DFT results

CsLuZnTe3 [Cmcm] by HSE06 → calculated smallest direct gap 2.11 eV